Computed values

Task: estimate the DFT-r2SCAN result for tetragonal AlCo2Ir2ZnZr2 (No. 115).
Answer: N(E_F) 0.29 per eV per atom

Q: What does r2SCAN+rVV10 give for tetragonal GaTe4Y5 (No. 87)?
A: The formation enthalpy is -1.46 eV atom⁻¹.

Task: estimate the DFT-r2SCAN result for LaMgAgIn (F-43m).
Answer: unscreened plasma frequency 4.67 eV, RMS Fermi velocity 7.22 ×10⁵ m/s and interconnect figure of merit ρλ 16.5 ×10⁻¹⁶ Ω m²

Q: What does r2SCAN shifted to the HSE06 gap give for α-AgI3O8?
A: The a-axis refractive index at 589 nm is 2.18, the b-axis refractive index at 589 nm is 2.19 and the refractive index at 589 nm for light polarized along c is 2.00.

Task: estimate the DFT-r2SCAN result for CaMgPd (P-62m).
Answer: N(E_F) 0.35 per eV per atom

Q: What does DFT-r2SCAN give for orthorhombic RhSc4Te (No. 62)?
A: The average Bader charge of Sc is 1.24 e, the average Bader charge of Rh is -3.12 e and the average Bader charge of Te is -1.85 e.

Task: estimate the DFT-r2SCAN result for orthorhombic GaSn (No. 63).
Answer: Ga 4s contribution to N(E_F) in states per eV per Ga atom 0.11, Ga 4p contribution to N(E_F) in states per eV per Ga atom 0.29, Sn 5s contribution to N(E_F) in states per eV per Sn atom 0.080 and Sn 5p contribution to N(E_F) in states per eV per Sn atom 0.39

Q: What does DFT-r2SCAN give for 119Sn Mössbauer spectroscopy of rhombohedral CaGa2O6Sn (No. 146)?
A: The Sn isomer shift relative to CaSnO3 or SnO2 is 0.24 mm/s, the QS(Sn) is -0.32 mm/s, the EFG tensor eigenvalue V_zz for Sn is 3.84 ×10²¹ V/m² and the EFG asymmetry (Sn) is 0.00.

Task: estimate the DFT-HSE06 result for tetragonal InRbSn (No. 129).
Answer: calculated band gap E_g 0.00 eV

Q: What does DFT-r2SCAN give for Ba2LaZrO6 (C2/m)?
A: The ρλ figure of merit along the worst transport axis is 33.1 ×10⁻¹⁶ Ω m² and the current spin polarisation P is -100 %.

Task: estimate the r2SCAN shifted to the HSE06 gap result for monoclinic Ag2GeS2Se2Sr (No. 5).
Answer: refractive index in the long-wavelength limit 2.54, ion-clamped dielectric constant 6.43, index of refraction n for 589 nm light 2.75, Δn (long-wavelength limit) 0.203, refractive-index anisotropy at 589 nm 0.288 and direct-transition absorption onset at α = 1 × 10⁴ cm⁻¹ 2.44 eV

Task: estimate the DFT-r2SCAN result for cubic AlCoPdZr (No. 216).
Answer: N(E_F) 0.35 per eV per atom